DFT-PBEsol gives tetragonal KLaTi₂O₆ (potassium lanthanum titanium oxide) [P4/mmm] a volume of 11.8 Å³/atom. DFT-PBEsol predicts that cubic perovskite BaCrO₃ (remark: not the ground state) has a density of 6.709 g/cm³, a mean distance to the nearest neighbour of 2.105 Å, a lattice constant a of 3.887 Å and a mean distance from the Cr site to its 6 nearest neighbours of 1.944 Å. DFT-PBE gives tetragonal Zn₂SSe [P4̄m2] (+1.6% equibiaxial strain in (110)) (remark: without LO-TO splitting) a highest zone-center phonon frequency of 268 cm-1. RPBE predicts that trigonal BeZnSeTe [P3m1] (-3% equibiaxial strain in (0001)) (remark: doubtful) has a mean electron effective mass of 0.19 m_e. PBE0@PBE gives an isolated sheet of GeSb₂Te₄ a calculated band gap of 1.24 eV. PET-OMat-S (machine-learned potential) gives AuCu2Bi3 [P-3m1] an elastic constant C44 of 22.74 GPa, a Poisson's ratio (Hill average) of 0.382, a longitudinal speed of sound in a polycrystal of 2.828 km/s, a transverse speed of sound in a polycrystal of 1.235 km/s and an elastic Debye temperature of 145.2 K. DFT (LDA) predicts that monoclinic Mo₃ReS₄Te₄ [Pm] (+1.6% equibiaxial strain in (001)) has a density of states within about 0.4 eV of the Fermi level of 0.386 states/eV per atom. DFT (LDA) gives an isolated sheet of MoS₂ (molybdenum sulfide) (biaxially strained in plane by -1.2%) a mean electron effective mass of 0.68 m_e. DFT-PBEsol gives monoclinic ZrTi₇N₈ (zirconium titanium nitride) [C2/m] (+0.5% equibiaxial strain in (001)) a volume of 9.7 Å³/atom. DFT (LDA) gives spinel CdAl₂O₄ a calculated band gap of 2.54 eV. PBE+U gives hexagonal EuNi₃Ga₂ intermetallic [P6/mmm] a lattice constant a of 9.215 Å and a lattice constant c of 3.868 Å. MS2 gives an isolated sheet of SnSSe (uniaxially strained in-plane by +1.5%, normal to a shortest lattice vector) a hole mass (harmonic mean over directions) of 0.399 m_e. PET-OMat-S (machine-learned potential) gives orthorhombic MnFe₆Pt intermetallic [Cmmm] (at a pressure of 4.5 GPa) a volume of 11.8 Å³/atom. mBJ gives tetragonal LaScNb₂O₈ (lanthanum scandium niobium oxide) [I4̄] (remark: doubtful) a hole mass (harmonic mean over directions) of 2.093 m_e. DFT-PBEsol gives rhombohedral InAlO₃ (indium aluminum oxide) [R3c] a mean electron effective mass of 0.28 m_e. DFT-PBE predicts that monoclinic GaAl₂As₂P [Cm] (+3.6% strain along [100], no Poisson relaxation) has a hole mass (harmonic mean over directions) of 0.198 m_e, an energy relative to the unstrained cell of 12.25 meV/atom and a uniaxial stress, positive in tension of 4.686 GPa.